DFT results

adsorbed H2 on chd-precovered (1.8 nm⁻²) Ru(10-15), 1.69 nm² cell, chd: 1,3-cyclohexadiene | optB88-vdW//rev-vdW-DF2 (remark: the same calculation in rev-vdW-DF2 missed its lab check on clean surfaces; an adsorbed state may be short-lived; it may split as it lands) | adsorption energy E_ads (negative = bound) -0.48 eV
MoOCl4 on Al-precovered Mo(321) (5.4 Al/nm²), periodic surface cell of 1.11 square nanometres | r²SCAN+rVV10//rev-vdW-DF2 (remark: the same calculation in rev-vdW-DF2 missed its lab check on clean surfaces; an adsorbed state may be short-lived; it may split as it lands) | adsorption energy E_ads (negative = bound) -5.61 eV | change in adsorption energy relative to the clean surface (positive = weaker binding) 1.98 eV
atomic Br on Si-terminated tetragonal WSi2(112) with 6.4 Br per nm² preadsorbed, periodic surface cell of 1.24 square nanometres | RPBE//rev-vdW-DF2 (remark: the same calculation in rev-vdW-DF2 missed its lab check on clean surfaces; the surface itself rearranges; the layer rearranges into a higher form than its reference, and a lower one may exist; the layer has a lower arrangement that the search missed) | adsorption energy E_ads (negative = bound) -1.80 eV | change in adsorption energy relative to the clean surface (positive = weaker binding) 1.12 eV
CH3 adsorbed on Al/Ni-terminated NiAl(110) precovered with 22.4 Ni per nm², 0.94 nm² cell | RPBE//rev-vdW-DF2 (remark: the same calculation in rev-vdW-DF2 missed its lab check on clean surfaces; the surface itself rearranges; the program warned about an electronic state; the layer rearranges into a lower form than its reference) | adsorption energy E_ads (negative = bound) -2.21 eV | change in adsorption energy relative to the clean surface (positive = weaker binding) -1.09 eV
atomic Cl adsorbed on Si-terminated CoSi2(111) precovered with 9.0 Cl per nm², 1.12 nm² cell | RPBE//rev-vdW-DF2 (remark: the same calculation in rev-vdW-DF2 missed its lab check on clean surfaces; the surface itself rearranges; the layer rearranges into a higher form than its reference, and a lower one may exist; may include a further rebuilding of the surface) | adsorption energy E_ads (negative = bound) -1.73 eV | change in adsorption energy relative to the clean surface (positive = weaker binding) 1.02 eV
adsorbed AlH(CH3)2 on Al/Ru-terminated RuAl(110) | RPBE//rev-vdW-DF2 (remark: the same calculation in rev-vdW-DF2 missed its lab check; some starts fell apart, so it may be short-lived) | adsorption energy E_ads (negative = bound) -1.97 eV | formation energy relative to Al(s), CH4(g) and H2(g) -0.16 eV
I* on EtCp-precovered Ir(111) (1.9 EtCp/nm²), periodic surface cell of 1.61 square nanometres | RPBE//rev-vdW-DF2 (remark: the same calculation in rev-vdW-DF2 missed its lab check on clean surfaces) | adsorption energy E_ads (negative = bound) -2.01 eV
ScCp2Cl adsorbed on Al/Sc-terminated Al3Sc(111) precovered with 2.5 (Cp) per nm², periodic surface cell of 2.03 square nanometres | optB88-vdW//rev-vdW-DF2 (remark: the same calculation in rev-vdW-DF2 missed its lab check on clean surfaces; an adsorbed state may be short-lived) | adsorption energy E_ads (negative = bound) -1.22 eV | change in adsorption energy relative to the clean surface (positive = weaker binding) 0.29 eV